We ran PET-OMat-S (machine-learned potential) on ordered Mg0.2Hg0.8S0.2Te0.8 in No. 44 and found that its bulk modulus K is 35 GPa.